At the GGA-PBEsol level, ScZn2S3F in P-6m2 shows a ρ of 4.553 g/cm³, a mean NN distance of 2.386 Å, a lattice parameter along the a axis of 3.607 Å, a c-axis length of 9.417 Å and an average distance from the S site to its first coordination shell of 2.660 Å.